First-principles data

Si88N12 glass (ρ = 2.376 g/cm³) was studied in DFT-r2SCAN (remark: a learned potential made the glass), where its static dielectric constant equals 19.4.
Sb24Ga12Ge11.5Te44.1Se8.4 glass was studied in a learned potential, where its mass density equals 5.584 g/cm3, its atomic number density ρ0 equals 30.89 atoms/nm³ and its ⟨CN⟩ equals 3.099.
Within r2SCAN with HSE06's shift, amorphous Hf80Si11Al9 oxynitride with 50% N (remark: a learned potential made the glass) is found to have a calculated Tauc gap of 3.37 eV and a refractive index n at λ = 633 nm of 2.381.
71.3HfO2-22.3ZrO2-6.4Ta2O5 glass (mol%) was studied in r2SCAN with HSE06's shift (remark: a learned potential made the glass), where its calculated Tauc gap equals 5.11 eV and its refractive index n at λ = 633 nm equals 2.133.
As15Te85 glass was studied in DFT-HSE06 (remark: a learned potential made the glass), where its calculated gap without tail states equals 1.13 eV.
51.2Ta2O5-34.7SrO-14Nb2O5 glass (mol%) was studied in DFT-r2SCAN (remark: a learned potential made the glass), where its static dielectric constant equals 17.2.
amorphous Si36Ta34Ti20Zr10 oxide was studied in DFT-r2SCAN (remark: a learned potential made the glass), where its static dielectric constant equals 11.4.
Ge37As20Se43 glass was studied in r2SCAN+D3 (remark: a learned potential made the glass), where its calculated gap without tail states equals 1.39 eV.